Calculated properties

formula  case  theory  remark  result
the aqueous cleavage of the Si-Si bond of Si(OH)3-Si(GeH3)3 (a cluster model of SiGe) by HF  3 further explicit waters, etchant at 1 mol/L, associative path  PBE0-D3(BJ)/SMD//B3LYP-D4  this method missed its lab check; the change with temperature is unreliable  log10 of the per-bond transition state theory rate in s⁻¹ at 80 °C in 1 M etchant 2.7
oxidative reaction of HOCl with the Si–H bond of the silicon model cluster Si(SiH₃)₃–H in aqueous medium  one-step oxidation pathway at c_etchant = 1 M, model with 3 additional explicit H₂O  DLPNO-CCSD(T)/CBS//B3LYP-D4 plus ωB97M-V/SMD solvation  this method missed its lab check; the change with temperature is unreliable; another saddle is lower in this method; only the oxidant's O transfer was searched, and its Cl transfer may be much faster  log10 of the per-bond transition state theory rate in s⁻¹ at 80 °C in 1 M etchant -8.9
the aqueous cleavage of the Si-O bond of SiH(CH3)2-OSiH3 (a cluster model of a silylated oxide or low-k film) by H3PO4  3 further explicit waters, etchant at 1 mol/L, direct path with no adduct  r2SCAN-D4/SMD//B3LYP-D4  this method missed its lab check; the change with temperature is unreliable  log10 of the per-bond transition state theory rate in s⁻¹ at 80 °C in 1 M etchant -1.5; log10 of the per-bond transition state theory rate in s⁻¹ at 160 °C in 1 M etchant -0.6
oxidation of the Si–C bond in low-k OSG (modeled as a Si(OSiH₃)(OH)₂-CH₃ cluster) by H₂SO₅ in water  +3 explicit H2O, [preassociated etchant] = 1 M, stepwise oxidation  PBE0-D3(BJ)/SMD//B3LYP-D4  this method missed its lab check; the change with temperature is unreliable  log₁₀(k_TST/s⁻¹) per bond (80 °C, [preassociated etchant] = 1 M) -8.3; log₁₀(k_TST/s⁻¹) per bond (130 °C, [preassociated etchant] = 1 M) -6.8
aqueous reaction Si(NHSiH₃)(OH)₂-NHSiH₃ + HF₂⁻ (Si–N scission, SiN_x cluster model)  extra explicit waters: 3, etchant: 1 M, mechanism: associative  PBE0-D3(BJ)/SMD//B3LYP-D4  this method missed its lab check; ωB97M-V's Si-N barriers are far below those from measured etch rates  log10 of the per-bond transition state theory rate in s⁻¹ at 25 °C in 1 M etchant 2.9
SiCN etching in water (cluster Si(CH₃)₃-NHSiH₃, Si-N bond broken by 2 HF)  1 M pre-complexed etchant, +3 explicit H2O, associative route  r2SCAN-D4/SMD//B3LYP-D4  this method missed its lab check; the change with temperature is unreliable; ωB97M-V's Si-N barriers are far below those from measured etch rates  log₁₀(k_TST/s⁻¹) per bond (80 °C, [preassociated etchant] = 1 M) 6.0
the aqueous cleavage of the Si-Si bond of SiH3-SiH3 (a cluster model of silicon) by HF2⁻  4 further explicit waters, etchant at 1 mol/L, associative path  LC-ωPBE-D3(BJ)/SMD//B3LYP-D4  this method missed its lab check; the change with temperature is unreliable  log10 of the per-bond transition state theory rate in s⁻¹ at 80 °C in 1 M etchant -4.8
aqueous cleavage of the Si-C bond of SiF3-CH2SiH3 (a cluster model of SiC or SiCO) by water (helped by NH3)  extra explicit waters: 3, etchant: 1 M, mechanism: associative  ωB97M-V/C-PCM//B3LYP-D4  this method missed its lab check; the change with temperature is unreliable  log10 of the per-bond transition state theory rate in s⁻¹ at 80 °C in 1 M etchant -6.8
B-O bond breaking by aqueous H₃PO₄ etchant in a BF₂-OSi(OH)₃ cluster model of BSG (borosilicate glass)  extra explicit waters: 3, etchant: 1 M, mechanism: associative  r2SCAN-D4/SMD//B3LYP-D4  this method missed its lab check; rough, as its top isn't a saddle  log10 of the per-bond transition state theory rate in s⁻¹ at 25 °C in 1 M etchant 0.0
OH⁻-mediated Ti–O bond scission in the TiO₂ model cluster Ti(OH)₃-OTi(OH)₃ in water  explicit solvation by 4 extra waters, 1 molar etchant, hydrolytic mechanism  PBE0-D3(BJ)/SMD//B3LYP-D4  this method missed its lab check; the change with temperature is unreliable; the metal has fewer neighbors than in many solids, so may react far more easily than its film; the metal may hold too few waters; ωB97M-V's barriers on metals are below measured ones; forms with a further bridge, which can be much lower, were left out  log10 of the per-bond transition state theory rate in s⁻¹ at 80 °C in 1 M etchant 6.3
the aqueous cleavage of the Si-O bond of Si(CH3)(OH)2-OSiH3 (a cluster model of a low-k organosilicate) by H3PO4  6 further explicit waters, etchant at 1 mol/L, associative path  ωB97M-V/C-PCM//B3LYP-D4  this method missed its lab check; the change with temperature is unreliable  log10 of the per-bond transition state theory rate in s⁻¹ at 80 °C in 1 M etchant -0.1; log10 of the per-bond transition state theory rate in s⁻¹ at 160 °C in 1 M etchant 0.4
Si-O bond of Si(OH)₃-OC(O)CH₃ (model cluster of deposited SiO₂) cleaved in water by HF  extra explicit waters: 3, etchant: 1 M, mechanism: associative  ωB97M-V/C-PCM//B3LYP-D4  this method missed its lab check; the change with temperature is unreliable  log10 of the per-bond transition state theory rate in s⁻¹ at 80 °C in 1 M etchant 4.3
oxidation of the Si–C bond in low-k OSG (modeled as a Si(OSiH₃)(OH)₂-CH₃ cluster) by H₂O₂ in water  stepwise oxidative pathway, 1 M etchant, 3 added explicit waters  LC-ωPBE-D3(BJ)/SMD//B3LYP-D4  this method missed its lab check; the change with temperature is unreliable  log10 of the per-bond transition state theory rate in s⁻¹ at 80 °C in 1 M etchant -17.7
oxidation by aqueous H₂O₂ of the Si–Si bond in silicon modeled as a Si(OH)₃–SiH₂OH cluster  stepwise oxidative pathway, 1 M etchant, 3 added explicit waters  PBE0-D3(BJ)/SMD//B3LYP-D4  this method missed its lab check; the change with temperature is unreliable  log10 of the per-bond transition state theory rate in s⁻¹ at 80 °C in 1 M etchant -1.0
hydrolysis of the Ge–Si bond in the SiGe cluster model GeH₂(SiH₃)-SiH₃ by H2O in aqueous solution  2 additional explicit water molecules, pure water, direct pathway without an adduct  DLPNO-CCSD(T)/CBS//B3LYP-D4 plus ωB97M-V/SMD solvation  this method missed its lab check; the change with temperature is unreliable; ωB97M-V's barriers for Ge and SiGe are far above those from measured etch rates  log₁₀(k_TST/s⁻¹) per bond (pure H₂O, 80 °C) -22.1; log₁₀(k_TST/s⁻¹) per bond (pure H₂O, 160 °C) -17.0
oxidation of the In–P bond in InP (modeled as the cluster In(OH)₂(H₂O)-PH₂) by H₂O₂ together with H₃O⁺ in water  +3 explicit H2O, [preassociated etchant] = 1 M, stepwise oxidation  r2SCAN-D4/SMD//B3LYP-D4  this method missed its lab check; the change with temperature is unreliable; the metal has fewer neighbors than in many solids, so may react far more easily than its film; the metal may hold too few waters; ωB97M-V's barriers on metals are below measured ones  log₁₀(k_TST/s⁻¹) per bond (80 °C, [preassociated etchant] = 1 M) 4.1